At the LDA on r2SCAN+rVV10 geometries level, a slab model of the tetragonal HfO2 (001) surface (P42/nmc, free-standing, 6 cation layers) (indexed on a 3.6 × 3.6 × 5.2 Å cell, with 4 H2O taken up on each face per 25 Å² cell) (remark: not checked against measurements) shows a ΔE_bulk of the parent phase relative to the m-phase (P21/c) of 114.6 meV per cation.

At the PBEsol on r2SCAN+rVV10 geometries level, a slab model of the tetragonal ZrO2 (110) surface (P42/nmc, free-standing, 6 cation layers) (indexed on a 3.6 × 3.6 × 5.2 Å cell, with 2 × (O replaced by 2 F) on each face per 26 Å² cell) (remark: not checked against measurements) shows a ΔE_bulk of the parent phase relative to the m-phase (P21/c) of 78.7 meV per cation.

According to one-shot HSE06 on r2SCAN+rVV10 orbitals and geometries, a slab model of the tetragonal Hf0.5Zr0.5O2 (001) surface (P42/nmc, free-standing, 6 cation layers) (indexed on a 3.6 × 3.6 × 5.2 Å cell, Hf and Zr in alternate planes, with 2 HF taken up on each face per 26 Å² cell) (remark: not checked against measurements) has a ΔE_bulk of the parent phase relative to the m-phase (P21/c) of 125.5 meV per cation.